Formula; Symmetry; Case; Theory; Calculated direct band gap [eV]; experimental value
chalcopyrite CuAlS2; I-42d; on the r2SCAN structure; G₀W₀@r2SCAN, plus r2SCAN's shift by spin-orbit coupling; 3.31; band gap 3.5 eV (chalcopyrite, direct)